{"compound": "Ba3Tm2O5Cl2", "space_group": "I4/mmm", "method": "hybrid DFT (HSE06)", "remark": "4f levels left out", "calculated band gap Eg [eV]": 5.20}
{"compound": "Cs2KPd2", "space_group": "R-3", "system": "(10-11) surface, another cut", "method": "DFT (r2SCAN)", "remark": "may be polar", "surface formation energy [J/m²]": 0.20}
{"compound": "CsBeBN2", "space_group": "Cc", "method": "r2SCAN+rVV10", "ΔEf [eV/atom]": -1.06}
{"compound": "TbAlCH (10-17)", "space_group": "R-3m", "method": "DFT (r2SCAN)", "surface formation energy [J/m²]": 1.55}
{"compound": "strained Pt/Os(0001) (−1%) at T = 150 °C", "method": "RPBE harmonic vibrations", "νM–CO (atop) [cm-1]": 457, "wavenumber of the C–O stretching vibration of CO adsorbed atop [cm-1]": 2070}
{"compound": "SrBi2O6 (0001)", "space_group": "P-31m", "method": "r2SCAN+rVV10", "semilocal IP [eV]": 5.75, "semi-local DFT electron affinity (EA) [eV]": 3.97}
{"compound": "MoSe2 doped to 10^20.7 cm⁻³ with niobium and grown at 700 °C with the anion chemical potential a fraction 1 of the way from the anion-poor to the anion-rich limit", "method": "VASP (PBEsol with hybrid band edges)", "remark": "an upper limit", "log₁₀ of the concentration of compensating charges in cm⁻³": 12}
{"compound": "BaSnI4", "space_group": "C2/m", "method": "HSE06+D3", "calculated band gap Eg [eV]": 2.65}